Simulation summary

- Pd8GeTe2 (R3c): r2SCAN, harmonic single-axis r.m.s. atomic displacement √⟨u²⟩ of Te at T = 298 K (r2SCAN meta-GGA) 0.0948 angstrom